Calculated properties

- Hg₃Te₂I₂ [Cmm2, orthorhombic]: r2SCAN, static, by perturbation theory powder-averaged static d 66.54 pm/V, largest static d for like polarisations 100.77 pm/V
- KNaTeS₂ [Cmc2₁, orthorhombic]: r2SCAN, static, by perturbation theory powder-averaged static d 314.35 pm/V, largest static d for like polarisations 534.53 pm/V